DFT results

When HfTiZr4Ga4 [P4/m] is calculated with BLYP, the net magnetic moment μ is 0.00 μB per atom.
We ran r²SCAN+rVV10 on the (100) surface of K3NiO2 [P42/mnm] (12.0 Å film) and found that its net magnetic moment μ is 0.17 μB per atom.